Computed values

- ordered In0.5Al0.5P (space group No. 115): GW (G0W0@PBE) calculated minimum direct energy gap 2.442 eV [experiment: In0.5Al0.5P (alloy, F-43m): smallest direct gap = 2.61 eV (film, 6e+17 carriers per cm³, p-type cladding layer in laser structure, photoreflectance)]